We ran r2SCAN with HSE06 band edges on Cr_{Zr} in ordered Hf0.5Zr0.5O2 (#4) (alloy with ordered site occupancies) (remark: this method missed its lab check on levels) and found that its zero-phonon energy for electron capture at a centre of charge 0 is 3.67 eV, its dFC (electron capture, initial charge state 0) is 1.22 eV, its average vibrational quantum for electron capture by a centre of charge 0 is 71 meV, its Huang–Rhys factor (lower bound) for electron capture in the 0 charge state is 17.2, its classical barrier for electron capture by multiphonon emission at a center of charge 0 is 1.24 eV and its free-to-bound emission linewidth at 300 K (electron capture in charge state 0) is 0.74 eV.
We ran HSE06 on Ti_{i} in monoclinic HfO2 (#14) (remark: a lower state may be missing; this method missed its lab check on levels) and found that its E_ZPL (hole capture, initial charge +2) is 3.25 eV, its Franck-Condon shift dFC for capture of a hole by a center of charge +2 is 0.94 eV, its ⟨ħω⟩ (h⁺ capture, initial q = +2) is 64 meV, its lower bound on the electron–phonon coupling strength (Huang–Rhys S) for hole capture at defect charge +2 is 14.7, its classical barrier height Eb for nonradiative h⁺ capture at q = +2 is 1.42 eV and its vertical emission energy for radiative hole capture by the +2 state is 2.31 eV.
When Ni_{i} in 4H-SiC (#186) is calculated with r2SCAN with HSE06 band edges (remark: a lower state may be missing), the zero-phonon energy for electron capture at a centre of charge +1 is 2.44 eV, the dFC (electron capture, initial charge state +1) is 0.29 eV, the average vibrational quantum for electron capture by a centre of charge +1 is 93 meV, the Huang–Rhys factor (lower bound) for electron capture in the +1 charge state is 3.1, the classical barrier for electron capture by multiphonon emission at a center of charge +1 is 4.06 eV and the free-to-bound emission linewidth at 300 K (electron capture in charge state +1) is 0.39 eV.
We ran r2SCAN with HSE06 band edges on interstitial As in tetragonal PbTiO3 (P4mm) (remark: a lower state may be missing) and found that its E_ZPL (hole capture, initial charge -1) is 1.86 eV, its Franck-Condon shift dFC for capture of a hole by a center of charge -1 is 0.65 eV, its ⟨ħω⟩ (h⁺ capture, initial q = -1) is 44 meV, its lower bound on the electron–phonon coupling strength (Huang–Rhys S) for hole capture at defect charge -1 is 14.9, its classical barrier height Eb for nonradiative h⁺ capture at q = -1 is 0.56 eV and its emission linewidth at 300 K for hole capture by the -1 charge state is 0.48 eV.